Calculated properties

1. Sn2Ge5Si in P3m1, B substituting for Si, 1 in 4: PET-OMat-S (machine-learned potential) substitutional energy 0.80 eV